We ran MACE-MPA-0 (machine-learned potential) on Ga₂N₅Sc₂Y (R3̄m) (remark: without LO-TO splitting) and found that its highest-frequency Γ mode without LO–TO splitting is 587 cm⁻¹.